Calculated properties

| Compound | System | Functional | Remark | E_vac − E_VBM [eV] |
|---|---|---|---|---|
| MoSTe | sheet, 2L, θ = 180°, S-over-hollow registry | DFT-r2SCAN | doubtful | 3.4 |